DFT results

HSE06+BSE predicts that Na4Br3F (Pm-3m) has a binding energy of the lowest direct exciton of 0.999 eV, an energy of the lowest bright exciton of 4.747 eV and a refractive index at 589 nm with excitons of 1.786.
HSE06+BSE gives BaPbF₄ (P4/mmm) a binding energy of the lowest direct exciton of 0.903 eV, an energy of the lowest bright exciton of 5.275 eV and a refractive index at 589 nm with excitons of 1.836.
HSE06+BSE predicts that potassium hydrogen sulfide (P2₁/m) ((001) biaxial strain, ε = +2.4%) has a binding energy of the lowest direct exciton of 0.813 eV, an energy of the lowest bright exciton of 3.457 eV and a refractive index at 589 nm with excitons of 1.944.
HSE06+BSE predicts that Rb₂LiInF₆ (Fm-3m) has a binding energy of the lowest direct exciton of 2.077 eV, an energy of the lowest bright exciton of 6.159 eV and a refractive index at 589 nm with excitons of 1.562.